Computed values

At the the learned potential PET-MAD, at its own relaxed structure and not DFT's level, As<sub>5</sub>Cu<sub>5</sub>Zr<sub>2</sub> (I4/mmm) shows a V<sub>0</sub> (MLIP-relaxed structure) of 15.54 Å³ per atom, a formation energy from a machine learning potential at its own optimized geometries of -0.446 eV/atom and a ΔE<sub>MLIP</sub> vs. competing phases (all phases MLIP-relaxed) of 45 meV atom⁻¹.
At the the learned potential PET-MAD, at its own relaxed structure and not DFT's level, BN<sub>2</sub>NbSc<sub>2</sub> (Cmcm) shows a V<sub>0</sub> (MLIP-relaxed structure) of 11.44 Å³ per atom, a formation energy from a machine learning potential at its own optimized geometries of -1.694 eV/atom and a ΔE<sub>MLIP</sub> vs. competing phases (all phases MLIP-relaxed) of 64 meV atom⁻¹.